polar orthorhombic ZrO2 doped with 6.25% Y (cation-site basis) with both compensating (1.56%) and uncompensated (3.12%) vacancies on the O sites, all stresses relaxed to zero, one SQS model Zr30Y2O61, homogeneous (not domain-wall) switching with polar and spacer layers swapped by PBEsol (remark: not checked against measurements; an electronic state is unsure) → ΔE between final and initial polarization states, E_final − E_initial, with dopants kept on their original sites 11.1 meV per formula unit
polar orthorhombic (Pca21) ZrO2 with Y on 6.25% of the cation sites and compensating vacancies on 1.56% of the O sites, (001) film, +3% biaxial strain, Zr30Y2O63 SQS cell, homogeneous polarization switching via the tetragonal phase by PBEsol (remark: not checked against measurements; the tetragonal structure is no minimum here, so the path may pass by others) → ΔE between final and initial polarization states, E_final − E_initial, with dopants kept on their original sites 10.7 meV per formula unit, spontaneous polarisation along c, taken as half the switched charge 37.4 μC/cm2
polar orthorhombic (Pca21) HfO2 with Ca on 3.12% of the cation sites and compensating vacancies on 1.56% of the O sites, (111) film, +3% biaxial strain, Hf31CaO63 SQS cell, homogeneous polarization switching with polar and spacer layers interchanged by r²SCAN (remark: not checked against measurements) → ΔE between final and initial polarization states, E_final − E_initial, with dopants kept on their original sites 7.0 meV per formula unit, spontaneous polarisation along c, taken as half the switched charge 38.6 μC/cm2
polar orthorhombic (Pca21) ZrO2 with Sc on 6.25% of the cation sites and compensating vacancies on 1.56% of the O sites, (111) film at -2% biaxial strain, one quasi-random Zr30Sc2O63 cell, uniform polarization reversal through the tetragonal structure by LDA (remark: not checked against measurements) → ΔE between final and initial polarization states, E_final − E_initial, with dopants kept on their original sites 0.2 meV per formula unit, spontaneous polarisation along c, taken as half the switched charge 54.4 μC/cm2
polar orthorhombic (Pca21) ZrO2 with Lu on 6.25% of the cation sites and Nb on 6.25% of the cation sites, all stresses relaxed to zero, one SQS model Zr28Lu2Nb2O64, homogeneous (not domain-wall) switching with polar and spacer layers swapped by r²SCAN+rVV10 (remark: not checked against measurements) → ΔE between final and initial polarization states, E_final − E_initial, with dopants kept on their original sites -1.0 meV per formula unit, spontaneous polarisation along c, taken as half the switched charge 53.7 μC/cm2
polar orthorhombic (Pca21) Hf0.5Zr0.5O2 with V on 6.25% of the cation sites and N on 3.12% of the anion sites, all stresses relaxed to zero, one SQS model Hf15Zr15V2O62N2, homogeneous (not domain-wall) switching with polar and spacer layers swapped by r²SCAN (remark: not checked against measurements) → ΔE between final and initial polarization states, E_final − E_initial, with dopants kept on their original sites 16.9 meV per formula unit, spontaneous polarisation along c, taken as half the switched charge 43.8 μC/cm2
polar orthorhombic Hf0.5Zr0.5O2 doped with 6.25% Sc (cation-site basis) with both compensating (1.56%) and uncompensated (3.12%) vacancies on the O sites, all stresses relaxed to zero, one SQS model Hf15Zr15Sc2O61, homogeneous (not domain-wall) switching with polar and spacer layers swapped by r²SCAN+rVV10 (remark: not checked against measurements) → ΔE between final and initial polarization states, E_final − E_initial, with dopants kept on their original sites 22.6 meV per formula unit, spontaneous polarisation along c, taken as half the switched charge 52.8 μC/cm2
polar orthorhombic (Pca21) HfO2 with 12.5% Ce on the cation sites, the dopants filling adjacent cation planes in turn, normal to the a axis, zero stress, Hf28Ce4O64 supercell, homogeneous switching with the polar and spacer layers exchanging roles by LDA (remark: not checked against measurements) → ΔE between final and initial polarization states, E_final − E_initial, with dopants kept on their original sites -0.1 meV per formula unit, spontaneous polarisation along c, taken as half the switched charge 53.0 μC/cm2
polar orthorhombic (Pca21) HfO2 with Al on 6.25% of the cation sites and compensating vacancies on 1.56% of the O sites, (111) film, -2% biaxial strain, Hf30Al2O63 SQS cell, homogeneous polarization switching with polar and spacer layers interchanged by LDA (remark: not checked against measurements; the polar phase is strongly distorted) → ΔE between final and initial polarization states, E_final − E_initial, with dopants kept on their original sites 16.4 meV per formula unit, spontaneous polarisation along c, taken as half the switched charge 39.7 μC/cm2
polar orthorhombic (Pca21) ZrO2 with Mg on 3.12% of the cation sites and compensating vacancies on 1.56% of the O sites, (001) film, +1% biaxial strain, Zr31MgO63 SQS cell, homogeneous polarization switching with polar and spacer layers interchanged by PBEsol (remark: not checked against measurements) → ΔE between final and initial polarization states, E_final − E_initial, with dopants kept on their original sites 15.8 meV per formula unit, spontaneous polarisation along c, taken as half the switched charge 46.8 μC/cm2
polar orthorhombic (Pca21) ZrO2 with Ti on 18.8% of the cation sites, stress-free, one quasi-random Zr26Ti6O64 cell, uniform polarization reversal with the polar and spacer layers swapping roles by LDA (remark: not checked against measurements) → ΔE between final and initial polarization states, E_final − E_initial, with dopants kept on their original sites -3.1 meV per formula unit, spontaneous polarisation along c, taken as half the switched charge 57.0 μC/cm2
polar o-phase (Pca21) ZrO2 containing uncompensated O vacancies at a site concentration of 3.12%, zero stress, Zr32O62 supercell, homogeneous switching with the polar and spacer layers exchanging roles by LDA (remark: not checked against measurements; an electronic state is unsure) → ΔE between final and initial polarization states, E_final − E_initial, with dopants kept on their original sites 11.3 meV per formula unit
polar orthorhombic (Pca21) Hf0.5Zr0.5O2 with Sc on 6.25% of the cation sites and compensating vacancies on 1.56% of the O sites, (001) film at +2% biaxial strain, one quasi-random Hf15Zr15Sc2O63 cell, uniform polarization reversal through the tetragonal structure by PBEsol (remark: not checked against measurements; the tetragonal structure is distorted) → ΔE between final and initial polarization states, E_final − E_initial, with dopants kept on their original sites 6.2 meV per formula unit, spontaneous polarisation along c, taken as half the switched charge 43.9 μC/cm2
Pca21-phase ZrO2 doped with 6.25% La and 3.12% Si (cation-site basis) and containing 1.56% compensating O vacancies (O-site basis), zero external stress, single Zr29La2SiO63 SQS cell, concerted ferroelectric switching via tetragonal geometry by LDA (remark: not checked against measurements) → ΔE between final and initial polarization states, E_final − E_initial, with dopants kept on their original sites 23.5 meV per formula unit, spontaneous polarisation along c, taken as half the switched charge 41.2 μC/cm2
polar orthorhombic (Pca21) ZrO2 with In on 12.5% of the cation sites and Ta on 12.5% of the cation sites, all stresses relaxed to zero, one SQS model Zr24In4Ta4O64, homogeneous (not domain-wall) switching with polar and spacer layers swapped by r²SCAN (remark: not checked against measurements) → ΔE between final and initial polarization states, E_final − E_initial, with dopants kept on their original sites 0.7 meV per formula unit, spontaneous polarisation along c, taken as half the switched charge 50.2 μC/cm2
polar orthorhombic (Pca21) HfO2 with uncompensated vacancies on 1.56% of the O sites, stress-free, Hf32O63 cell, uniform polarization reversal with the polar and spacer layers swapping roles by r²SCAN+rVV10 (remark: not checked against measurements) → ΔE between final and initial polarization states, E_final − E_initial, with dopants kept on their original sites 8.3 meV per formula unit, spontaneous polarisation along c, taken as half the switched charge 54.5 μC/cm2
polar orthorhombic (Pca21) ZrO2 with Mn on 9.38% of the cation sites and compensating vacancies on 4.69% of the O sites, zero external stress, single Zr29Mn3O61 SQS cell, concerted ferroelectric switching via tetragonal geometry by r²SCAN (remark: not checked against measurements; a more distorted form of the stress-free polar phase is lower; an electronic state is unsure; the tetragonal structure is no minimum here, so the path may pass by others) → ΔE between final and initial polarization states, E_final − E_initial, with dopants kept on their original sites 9.2 meV per formula unit, spontaneous polarisation along c, taken as half the switched charge 40.2 μC/cm2
polar orthorhombic (Pca21) Hf0.5Zr0.5O2 with Y on 12.5% of the cation sites and Ta on 12.5% of the cation sites, all stresses relaxed to zero, one SQS model Hf12Zr12Y4Ta4O64, homogeneous (not domain-wall) switching with polar and spacer layers swapped by r²SCAN+rVV10 (remark: not checked against measurements) → ΔE between final and initial polarization states, E_final − E_initial, with dopants kept on their original sites -8.2 meV per formula unit, spontaneous polarisation along c, taken as half the switched charge 52.6 μC/cm2
w-Al0.67Sc0.33N with Mg at 12.5% of the metal sites and charge-balancing vacancies at 4.17% of the N sites, σ = 0, Al26Sc16Mg6N46 SQS (one configuration), homogeneous P reversal, wurtzite → h-BN-like → inverted wurtzite by r²SCAN+rVV10 (remark: not checked against measurements) → ΔE between final and initial polarization states, E_final − E_initial, with dopants kept on their original sites 13.7 meV per formula unit
HfO2 in the polar orthorhombic (Pca2₁) phase with anion-site N (3.12%) and compensating vacancies on 1.56% of the O sites, zero stress, Hf32O61N2 supercell, homogeneous switching with the polar and spacer layers exchanging roles by r²SCAN (remark: not checked against measurements) → ΔE between final and initial polarization states, E_final − E_initial, with dopants kept on their original sites 31.5 meV per formula unit, spontaneous polarisation along c, taken as half the switched charge 50.0 μC/cm2
polar orthorhombic (Pca21) HfO2 with Y on 3.12% of the cation sites and Nb on 3.12% of the cation sites, all stresses relaxed to zero, one SQS model Hf30YNbO64, homogeneous (not domain-wall) switching with polar and spacer layers swapped by r²SCAN+rVV10 (remark: not checked against measurements) → ΔE between final and initial polarization states, E_final − E_initial, with dopants kept on their original sites 0.4 meV per formula unit, spontaneous polarisation along c, taken as half the switched charge 53.7 μC/cm2
polar orthorhombic (Pca21) HfO2 with Sc on 6.25% of the cation sites and compensating vacancies on 1.56% of the O sites, all stresses relaxed to zero, one SQS model Hf30Sc2O63, homogeneous (not domain-wall) switching with polar and spacer layers swapped by LDA (remark: not checked against measurements) → ΔE between final and initial polarization states, E_final − E_initial, with dopants kept on their original sites 14.4 meV per formula unit, spontaneous polarisation along c, taken as half the switched charge 52.9 μC/cm2
titanium-doped Hf0.5Zr0.5O2 in the polar Pca2_1 phase, Ti on 6.25% of cation sites, (111) film, +2% biaxial strain, Hf15Zr15Ti2O64 SQS cell, homogeneous polarization switching with polar and spacer layers interchanged by r²SCAN (remark: not checked against measurements) → ΔE between final and initial polarization states, E_final − E_initial, with dopants kept on their original sites 0.1 meV per formula unit, spontaneous polarisation along c, taken as half the switched charge 40.8 μC/cm2
polar o-phase (Pca21) HfO2 containing uncompensated O vacancies at a site concentration of 1.56%, (001) film at +2% biaxial strain, Hf32O63 cell, uniform polarization reversal through the tetragonal structure by PBEsol (remark: not checked against measurements; the tetragonal structure is no minimum here, so the path may pass by others) → ΔE between final and initial polarization states, E_final − E_initial, with dopants kept on their original sites 0.0 meV per formula unit, spontaneous polarisation along c, taken as half the switched charge 48.3 μC/cm2
Pca21-phase Hf0.5Zr0.5O2 doped with 3.12% Ga and 3.12% Sc (cation-site basis) and containing 1.56% compensating O vacancies (O-site basis), all stresses relaxed to zero, one SQS model Hf15Zr15GaScO63, homogeneous (not domain-wall) switching with polar and spacer layers swapped by r²SCAN (remark: not checked against measurements) → ΔE between final and initial polarization states, E_final − E_initial, with dopants kept on their original sites 19.1 meV per formula unit, spontaneous polarisation along c, taken as half the switched charge 46.5 μC/cm2
polar orthorhombic (Pca21) ZrO2 with Ga on 3.12% of the cation sites and Ta on 3.12% of the cation sites, all stresses relaxed to zero, one SQS model Zr30GaTaO64, homogeneous (not domain-wall) switching with polar and spacer layers swapped by r²SCAN (remark: not checked against measurements) → ΔE between final and initial polarization states, E_final − E_initial, with dopants kept on their original sites -1.2 meV per formula unit, spontaneous polarisation along c, taken as half the switched charge 48.6 μC/cm2
polar orthorhombic (Pca21) ZrO2 with Ni on 9.38% of the cation sites and compensating vacancies on 4.69% of the O sites, zero external stress, single Zr29Ni3O61 SQS cell, concerted ferroelectric switching via tetragonal geometry by r²SCAN+rVV10 (remark: not checked against measurements) → ΔE between final and initial polarization states, E_final − E_initial, with dopants kept on their original sites 13.2 meV per formula unit, spontaneous polarisation along c, taken as half the switched charge 38.8 μC/cm2
polar orthorhombic (Pca21) HfO2 with Sr on 3.12% of the cation sites and compensating vacancies on 1.56% of the O sites, all stresses relaxed to zero, one SQS model Hf31SrO63, homogeneous (not domain-wall) switching with polar and spacer layers swapped by LDA (remark: not checked against measurements) → ΔE between final and initial polarization states, E_final − E_initial, with dopants kept on their original sites 23.3 meV per formula unit, spontaneous polarisation along c, taken as half the switched charge 52.3 μC/cm2
Pca21-phase HfO2 doped with 6.25% Y and 3.12% Si (cation-site basis) and containing 1.56% compensating O vacancies (O-site basis), all stresses relaxed to zero, one SQS model Hf29Y2SiO63, homogeneous (not domain-wall) switching with polar and spacer layers swapped by r²SCAN (remark: not checked against measurements; includes an atom's hop to another site) → ΔE between final and initial polarization states, E_final − E_initial, with dopants kept on their original sites 23.7 meV per formula unit, spontaneous polarisation along c, taken as half the switched charge 42.3 μC/cm2
polar orthorhombic (Pca21) HfO2 with La on 6.25% of the cation sites and compensating vacancies on 1.56% of the O sites, with the dopants filling adjacent cation planes in turn, normal to the polar phase's c axis, stress-free, Hf30La2O63 cell, uniform polarization reversal with the polar and spacer layers swapping roles by LDA (remark: not checked against measurements) → ΔE between final and initial polarization states, E_final − E_initial, with dopants kept on their original sites 16.2 meV per formula unit, spontaneous polarisation along c, taken as half the switched charge 51.8 μC/cm2
polar orthorhombic (Pca21) Hf0.5Zr0.5O2 with Ca on 3.12% of the cation sites and compensating vacancies on 1.56% of the O sites, stress-free, one quasi-random Zr16Hf15CaO63 cell, uniform polarization reversal with the polar and spacer layers swapping roles by PBEsol (remark: not checked against measurements) → ΔE between final and initial polarization states, E_final − E_initial, with dopants kept on their original sites 17.4 meV per formula unit, spontaneous polarisation along c, taken as half the switched charge 49.9 μC/cm2
Pca21-phase HfO2 doped with 6.25% Al and 3.12% Ce (cation-site basis) and containing 1.56% compensating O vacancies (O-site basis), all stresses relaxed to zero, one SQS model Hf29Al2CeO63, homogeneous (not domain-wall) switching with polar and spacer layers swapped by LDA (remark: not checked against measurements) → ΔE between final and initial polarization states, E_final − E_initial, with dopants kept on their original sites 16.4 meV per formula unit, spontaneous polarisation along c, taken as half the switched charge 49.3 μC/cm2